Calculated properties

At the r2SCAN+rVV10 level, the ligand transfer Cl* + H(Me2amd) → Me2amd* + HCl (Me2amd = N,N'-dimethylacetamidinate), which hands Me2amd to a top Hf atom (originally bonded to 4 O and 3 Cl) on chlorinated monoclinic HfO2(-111) surface at a Cl coverage of 9.2 nm⁻² (1.31 nm² cell) (remark: a far lower form of the product probably exists; a surface atom is also pulled from its site; includes the strain of a crowded layer; the product has a lower form) shows a ΔZPE of reaction (separated reactants → separated products) of -0.11 eV.
According to r2SCAN+rVV10, the reaction Si-O + HBr → Si-Br + H-O of one molecule with one Si-O bond in MgSiO3 in the amorphous state (at one 1.66 Å bond picked for a low transition state and for a low product, with the attacked Si bonded to 4 O, and the leaving O to 1 Si and 2 Mg at angles of 93° and 115° to the bond) (remark: a learned potential made the glass; other bonds change too; the molecule splits at another bond first; the attacked bond doesn't fully break; counted from a lower form of the glass) has a ZPE-corrected minus uncorrected reaction energy (both measured from the free gas and the empty glass) of 0.16 eV.
According to r2SCAN+rVV10, the ligand transfer F* + Zn(CH3)2 → CH3* + ZnF(CH3), which hands CH3 to a top Ga atom (originally bonded to 3 F and 2 O) on fluorinated β-Ga2O3(010), with 11.6 F per nm² (1.37 nm² cell) (remark: the product has a lower form; the surface is metastable, as it has a lower form) has a ΔZPE of reaction (separated reactants → separated products) of 0.04 eV.
At the r2SCAN+rVV10 level, the reaction Ga-O + NH3 → Ga-NH2 + H-O of one molecule with one Ga-O bond in InGaZnO4 in the amorphous state (at one 2 Å bond picked for a low transition state, with the attacked Ga bonded to 5 O, and the leaving O to 2 Ga and 2 In at angles of 93°, 100° and 121° to the bond) (remark: a learned potential made the glass; other bonds change too; the attacked bond doesn't fully break) shows a ZPE-corrected minus uncorrected reaction energy (both measured from the free gas and the empty glass) of 0.11 eV.
According to r2SCAN+rVV10, the reaction SbCl3(g) → SbCl2* + Cl* (dissociative adsorption) at neighbouring atoms of two dimers in one row (bare Si and bare Si) on otherwise H-passivated Si(001)-2×1 surface (2.36 nm² cell) has a ZPE correction to the reaction energy, separated reactants → product of 0.04 eV.
According to r2SCAN+rVV10, the etch step (*Ge)GeH2Cl → *GeH + GeHCl(g) (GeHCl leaving) on Ge(111) surface with each topmost Ge atom bonded to one H atom (1.25 nm² cell) has a zero-point contribution to the reaction energy, to separated products of -0.09 eV.
According to r2SCAN+rVV10, the etch step (*N)2(*NH)SiCl + HF(g) + H2O(g) → (*N)2SiClF···*NH2 + H2O(g) (HF adding across the Si-N back bond (to *NH), with H2O as the proton's relay) on β-Si3N4(0001) with 6.0 NH2 and 6.0 NH per nm² (1.50 nm² cell) (remark: other bonds change too) has a ΔZPE of reaction (isolated reactants to isolated products) of 0.12 eV.
At the r2SCAN+rVV10 level, the reaction Ta-N + HBr → Ta-Br + H-N of one molecule with one Ta-N bond in amorphous Ta3N5 (at one 1.9 Å bond picked for a low transition state, with the attacked Ta bonded to 6 N, and the leaving N to 2 Ta at an angle of 145° to the bond) (remark: a learned potential made the glass; other bonds change too; the molecule splits at another bond first; the attacked bond doesn't fully break) shows a ZPE-corrected minus uncorrected reaction energy (both measured from the free gas and the empty glass) of 0.18 eV.